Computed values

NaAg₁₅Al₁₆Te₈Se₂₄ (space group P1, #1) by HSEsol => computed band gap including spin-orbit coupling 2.08 eV, ρ 5.08 g/cm^3, formation energy with respect to competing phases 17 meV atom⁻¹
Ba₇CdSn₁₂O₃₂ (space group Cm, #8) by r2SCANh => computed band gap including spin-orbit coupling 3.22 eV, ρ 6.04 g/cm^3, formation energy with respect to competing phases 65 meV atom⁻¹
La₁₆Bi₁₆O₄₇Se (space group P1, #1) by B3LYP => computed band gap including spin-orbit coupling 4.00 eV, ρ 6.41 g/cm^3, formation energy with respect to competing phases 97 meV atom⁻¹
Bi₂₄Ga₇AlO₄₈ (space group Cm, #8) by r2SCANh => computed band gap including spin-orbit coupling 3.13 eV, ρ 8.41 g/cm^3, formation energy with respect to competing phases 67 meV atom⁻¹